Calculated properties

Within HSE06, the (10-11) surface of IrRh4 [R-3m] (4.6 Å film) (remark: doubtful: it includes the strain energy of another functional's geometry) is found to have a surface energy of 2.69 J m⁻².
Within HSE06, Fr$_5$HF$_4$ (001) [I4/m] (12.3 Å thick layer) is found to have a surface energy of 0.09 J m⁻².
Within r2SCAN, the (100) surface of Ti2Ni2Sn [P42/mnm] (10.1 Å film) is found to have a surface energy of 2.05 J m⁻².
Within r2SCAN+D3(BJ), Sr$_8$MgIn$_2$ (001) [Immm] (16.1 Å thick layer) is found to have a surface energy of 0.54 J m⁻².
Within HSE12s, LaNiCu$_2$ (001) [P$\bar{1}$] (18.0 Å thick layer) (remark: doubtful: it includes the strain energy of another functional's geometry) is found to have a surface energy of 1.12 J m⁻².
Within MACE-MPA-0 (machine-learned potential), BaMnN$_3$ (100) [Cmcm] (8.3 Å thick layer) is found to have a surface energy of 0.80 J m⁻².
Within HSE06, Ca$_5$Pd$_4$Ag (110) [P4/mmm] (5.0 Å thick layer) (remark: doubtful: it includes the strain energy of another functional's geometry) is found to have a surface energy of 0.64 J m⁻².
Within LDA, the (100) surface of Rb3AuSn4 [Pmmn] (14.1 Å film) (remark: doubtful: it includes the strain energy of another functional's geometry) is found to have a surface energy of 0.32 J m⁻².